Simulation summary

Compound & Space group & System & Theory & Result \\
\hline
(001) orthorhombic Rh$_{2}$Pt surface & Pnma, no. 62 & - & the study of adsorption in the RPA (on RPBE's orbitals and structures) & RPA energy of atop CO relative to its most stable non-atop site -0.26 eV \\
(10$\bar{1}$4) rhombohedral Zr$_{2}$CN surface & R$\bar{3}$m, no. 166 & - & the study of adsorption in the RPA (on RPBE's orbitals and structures) & RPA energy of atop CO relative to its most stable non-atop site 0.33 eV \\
Pt3Ag2 & R-3m & (0001) surface & the study of adsorption in the RPA (on RPBE's orbitals and structures) & RPA energy of atop CO relative to its most stable non-atop site 0.42 eV; random-phase approximation (RPA) energy of atop-bound H minus that at its lowest-energy alternative site 0.45 eV \\
(001) tetragonal Pd$_{2}$Be surface & I4/mmm, no. 139 & - & the study of adsorption in the RPA (on RPBE's orbitals and structures) & RPA energy of atop CO relative to its most stable non-atop site -0.04 eV \\
(001) orthorhombic Ba$_{3}$Al$_{2}$Si$_{2}$ surface & Immm, no. 71 & - & the study of adsorption in the RPA (on RPBE's orbitals and structures) & RPA energy of atop CO relative to its most stable non-atop site 0.48 eV \\
(100) orthorhombic Rh$_{3}$Pb$_{2}$Sb surface & Cmcm, no. 63 & - & the study of adsorption in the RPA (on RPBE's orbitals and structures) & RPA energy of atop CO relative to its most stable non-atop site 0.07 eV \\
(10$\bar{1}$0) hexagonal CaNi$_{4}$B surface & P6/mmm, no. 191 & - & the study of adsorption in the RPA (on RPBE's orbitals and structures) & RPA energy of atop CO relative to its most stable non-atop site 0.01 eV \\
(0001) V$_{2}$GaC MAX phase surface & - & - & the study of adsorption in the RPA (on RPBE's orbitals and structures) & RPA energy of atop CO relative to its most stable non-atop site 0.47 eV \\